First-principles data

A Zn atom (with a share of the trapped electrons; neighbours O at 2.00, 2.00 and 2.40 Å; nearest metal In at 2.61 Å; 3.88 Å from the defect) at interstitial H (charge -1; as a hydroxyl; nearest metals Zn at 2.3 Å, Ga at 2.3 Å, In at 2.6 Å, In at 2.8 Å and In at 2.8 Å) in low-density amorphous InGaZnO₄ (4.75 g/cm³) was studied in HSE06 on r²SCAN geometries (remark: such values missed their lab check; a learned potential made the glass; it may ionize in a larger cell; metals trap two of the electrons, and in HSE06 such forms are almost never as stable as charge +1; includes a lasting rearrangement of the glass), where its ⁶⁷Zn quadrupolar coupling constant C_Q equals 30.2 MHz and its quadrupolar asymmetry parameter η_Q equals 0.50.